{"formula": "Mn3RhN", "sg": "Pm-3m", "case": "at 3 GPa", "xc": "LDA", "softest optical mode frequency at q = 0 (negative if unstable) [cm-1]": -121.4}
{"formula": "Mn4Sn2CN", "sg": "P-3m1", "xc": "PET-OMat-S (machine-learned potential)", "softest optical mode frequency at q = 0 (negative if unstable) [cm-1]": 59.55}
{"formula": "BAlAsSb", "sg": "P3m1", "xc": "PBE+D4", "softest optical mode frequency at q = 0 (negative if unstable) [cm-1]": 69.47}
{"formula": "MgGeSi2O7", "sg": "C2", "xc": "rigid-ion Morse (force field)", "softest optical mode frequency at q = 0 (negative if unstable) [cm-1]": 32.97}
{"formula": "CdZn2O3", "sg": "P6_3mc", "case": "+2.4% strain applied along the [0001] axis", "xc": "r2SCAN", "softest optical mode frequency at q = 0 (negative if unstable) [cm-1]": 29.74}
{"formula": "ordered Ga0.875Al0.125Sb", "sg": "P-4m2", "xc": "PBEsol", "softest optical mode frequency at q = 0 (negative if unstable) [cm-1]": 31.82}
{"formula": "Al2Cu", "sg": "P-3m1", "xc": "PBEsol", "softest optical mode frequency at q = 0 (negative if unstable) [cm-1]": 159.1}
{"formula": "In3PAs2", "sg": "Imm2", "xc": "PBEsol", "softest optical mode frequency at q = 0 (negative if unstable) [cm-1]": 51.46}
{"formula": "ordered Sn0.2Si0.8C", "sg": "P3m1", "xc": "PET-OMat-S (machine-learned potential)", "softest optical mode frequency at q = 0 (negative if unstable) [cm-1]": 103.9}
{"formula": "TiNbO4", "sg": "P-4m2", "xc": "SevenNet-l3i5 (machine-learned potential)", "softest optical mode frequency at q = 0 (negative if unstable) [cm-1]": 15.84}
{"formula": "Pb2MgSe2Te", "sg": "P-3m1", "xc": "PBEsol", "softest optical mode frequency at q = 0 (negative if unstable) [cm-1]": 51.54}
{"formula": "ordered Si0.5Sn0.5", "sg": "P6_3mc", "xc": "GFN1-xTB (tight binding)", "softest optical mode frequency at q = 0 (negative if unstable) [cm-1]": 25.24}
{"formula": "ordered Sn0.5Ge0.5O2", "sg": "Cmmm", "case": "external pressure of 7.5 GPa", "xc": "rigid-ion Morse (force field)", "softest optical mode frequency at q = 0 (negative if unstable) [cm-1]": 181.9}
{"formula": "rhombohedral LaGaO3", "case": "(0001) in-plane biaxial strain of +2.4%", "xc": "PET-OMAD-S+D3(BJ) (machine-learned potential)", "softest optical mode frequency at q = 0 (negative if unstable) [cm-1]": 98.87}
{"formula": "CaScGa8", "sg": "C2/m", "xc": "PET-OMat-S (machine-learned potential)", "softest optical mode frequency at q = 0 (negative if unstable) [cm-1]": 34.12}
{"formula": "ε-FeSi", "sg": "P213", "case": "+1% biaxial strain in the (111) plane", "xc": "PET-MAD-S 1.6 (machine-learned potential)", "softest optical mode frequency at q = 0 (negative if unstable) [cm-1]": 202.5}